Computed values

cubic FeCo₇ [Fm3̄m, cubic], neutral Fe monovacancy, calculated in a cell of 32 atoms by r2SCAN meta-GGA → mean outward displacement of first-shell atoms from the defect site -0.054 Å, largest host-atom relaxation distance 0.054 Å
trigonal Zr₆RhAs₂ [P31m, trigonal], neutral As on the Zr site (14-fold site), calculated in a cell of 27 atoms by r2SCAN meta-GGA → mean outward displacement of first-shell atoms from the defect site -0.020 Å, largest host-atom relaxation distance 0.257 Å